formula & space group & case & theory & remark & result \\
\hline
VNbO4 & Pmma & Ta substituting for Nb, 1 in 4 & DFT-PBEsol & doubtful: the moment doesn't fit the electron count, so bands are partly filled on this k-mesh & density of states within about 0.4 eV of the Fermi level 0.325 states/eV per atom; spin polarisation near the Fermi level 65.66 %; net spin moment of the cell 7.853 μB; largest spin moment on one atom 1.269 μB \\
Zr8Cr3Pt & C222 & - & DFT-r2SCAN & - & density of states within about 0.4 eV of the Fermi level 1.236 states/eV per atom; spin polarisation near the Fermi level -4.82 %; largest spin moment on one atom 2.593 μB \\
Nb$_{5}$Ni$_{4}$P$_{4}$ & P$\bar{1}$, #2 & point defect As$_{\mathrm{P}}$, on 1 of 8 sublattice sites & DFT-r2SCAN & - & density of states within about 0.4 eV of the Fermi level 0.466 states/eV per atom \\
Ca2Pd2Cu & Immm & (100) surface, 6.4 Å film & DFT-r2SCAN & - & mean distance to the nearest neighbour 2.660 Å; distance between the film's outermost nuclei 4.314 Å; shortest distance between two atoms 2.494 Å \\
Sc2Rh5B2Si & P4/mbm & Sb substituting for Si, 1 in 4 & vdW-DF2 & doubtful: it includes the strain energy of another functional's geometry & substitution energy 1.09 eV \\
Hf2NbMo3 & R-3m & neutral Nb-on-Mo antisite, 24-atom cell, from the pure elements & DFT-r2SCAN & - & defect formation energy 0.31 eV \\
FrAlPo$_{2}$ & C2/c, #15 & - & HLE16 & - & hole mass (harmonic mean over directions) 1.309 m_e \\
K2NaMnCl6 & I4/m & neutral Cl vacancy (2-fold site), 30-atom cell & r2SCAN+rVV10 & - & net spin moment of the cell 13 μB; largest spin moment on one atom 4.183 μB \\
Sr$_{2}$AlNbO$_{6}$ & Fm$\bar{3}$m, #225 & - & LC-ωPBE & - & calculated widest gap near the Fermi level 10.07 eV; calculated gap between filled and empty levels 10.07 eV \\
Mg3Y3PtSi2 & P-62m & neutral Y-on-Mg antisite, 27-atom cell, from the pure elements & rev-vdW-DF2 & doubtful: it includes the strain energy of another functional's geometry & defect formation energy 0.27 eV \\
Fe$_{4}$Ni$_{3}$ & R3m, #160 & - & PET-OMat-S (machine-learned potential) & without LO-TO splitting & top optical phonon 289 cm⁻¹ \\
Na2PdSe2 & Cmc21 & (100) surface, 7.4 Å film & DFT-PBEsol & - & surface energy 0.89 J/m² \\
VTaNbC$_{3}$ & P3m1, #156 & point defect Hf$_{\mathrm{V}}$ (site 1 of 2), 16.7% Hf-doped & DFT-r2SCAN & - & density of states within about 0.4 eV of the Fermi level 0.404 states/eV per atom \\
La$_{3}$Au$_{8}$Al$_{3}$ & P$\bar{1}$, #2 & neutral point defect V$_{\mathrm{Au}}$ (site 1 of 4), relative to the pure elements, supercell of 28 atoms & DFT-PBEsol & - & defect formation energy 1.14 eV \\
ZrWCoSi$_{2}$ & I$\bar{4}$m2, #119 & (100)-oriented surface, 5.6-Å-thick slab & BLYP & - & calculated band gap 0.00 eV \\
RbScTl$_{2}$Cl$_{6}$ & R3, #146 & point defect Zn$_{\mathrm{Tl}}$ (site 1 of 2), 25% Zn-doped & DFT-PBEsol & - & mean distance from the doped site to its 6 nearest neighbours 2.905 Å; change in volume per atom -9.722 % \\
CaCuBi & - & film, in (110) orientation,, around 9 angstroms thick, outermost calcium swapped out for barium & PBEsol+D3(BJ) & - & calculated band gap 0.00 eV \\
Mg$_{2}$ScWO$_{6}$ & R3, #146 & point defect Sr$_{\mathrm{Mg}}$ (site 2 of 2), on 1 of 8 sublattice sites & r2SCAN+D3(BJ)-ATM+SOC & doubtful: it includes the strain energy of another functional's geometry & substitution energy 0.46 eV \\
Pt$_{3}$TeS$_{4}$Se & R3, #146 & two-dimensional crystal, number of layers: 1 & rVV10 & - & energy of formation -0.28 eV per atom \\
Mg$_{4}$AgCu & I422, #97 & - & HISS & - & density of states within about 0.2 eV of the Fermi level 0.271 states/eV per atom \\
CuInHfSe4 & Imma & neutral In vacancy, 28-atom cell & DFT-r2SCAN & - & mean outward shift of the defect site's first shell of neighbours -0.033 Å; largest shift of a host atom 0.196 Å \\
La3Pd2CuIn3 & P-62m & (10-10) surface, 13.2 Å film & DFT-r2SCAN & - & mean distance to the nearest neighbour 2.905 Å; distance between the film's outermost nuclei 11.82 Å; shortest distance between two atoms 2.768 Å \\
Nb$_{3}$W$_{2}$Mo$_{4}$ & P$\bar{3}$m1, #164 & point defect Ag$_{\mathrm{Mo}}$ (next to 4 Nb and 4 W), on 1 of 16 sublattice sites & r2SCAN+SOC & - & density of states within about 0.4 eV of the Fermi level 0.551 states/eV per atom \\
PtNi$_{7}$Ge$_{8}$ & Cm, #8 & point defect Ag$_{\mathrm{Ni}}$ (site 4 of 5), on 1 of 14 sublattice sites & DFT-r2SCAN & - & density of states within about 0.4 eV of the Fermi level 0.327 states/eV per atom \\
MgHg2SSe2 & Cmc21 & (010) surface, 3.6 Å film & DFT-HSE06 & - & calculated band gap 2.36 eV \\
Ti$_{3}$ZnC & R$\bar{3}$m, #166 & - & DFT-HSE06 & - & calculated band gap 0.00 eV \\
UIrSi3 & I4mm & (100) surface, 4.1 Å film & MACE-MPA-0 (machine-learned potential) & - & surface energy 1.40 J/m² \\
Ba$_{2}$SeTe & R$\bar{3}$m, #166 & - & vdW-DF3-opt2 & doubtful: it includes the strain energy of another functional's geometry & energy of formation -1.97 eV per atom \\
TaH$_{2}$ & Fm$\bar{3}$m, #225 & (111)-oriented surface, 10.4-Å-thick slab & DFT-r2SCAN & - & surface energy 1.11 J/m² \\
Hf2TiVO8 & Imm2 & - & DFT (LDA) & - & net moment 0.08 μB per atom \\
Sc$_{6}$Si$_{2}$C & Fm$\bar{3}$m, #225 & (111)-oriented surface, 15.0-Å-thick slab & HSE12s & - & work function 3.76 eV \\
SnSi$_{4}$CGe$_{4}$ & I$\bar{4}$m2, #119 & point defect P$_{\mathrm{C}}$, on 1 of 5 sublattice sites & r2SCAN+SOC & - & substitution energy -3.15 eV \\